r2SCAN+rVV10 gives CF2 adsorbed at the a-HfO2 surface with an F density of 6.7 per nm² (not dissociated, surface concentration 0.84E14 cm-2) (remark: one small patch, and a learned potential made the glass; the surface is metastable, as it has a lower form; at best metastable, as a reacted form is lower in r2SCAN+rVV10; a bond of the surface opens) a surface distortion energy of 1.37 eV, an adsorbate distortion energy of 0.22 eV, an interaction term of the adsorption energy, with adsorbate and surface in their deformed geometries of -3.05 eV, a non-local van der Waals contribution to the adsorption energy of -0.20 eV, a ΔE_ZPE on adsorption of 0.10 eV and a maximum adsorbate vibrational wavenumber (harmonic approximation) of 1128 cm^-1. r2SCAN+rVV10 predicts that butanal adsorbed on diamond(100)-(2×1), with one H on each dimer atom (coverage 0.99 per nm², intact) has a closest nonbonded contact between adsorbate C and surface H of 2.58 angstrom.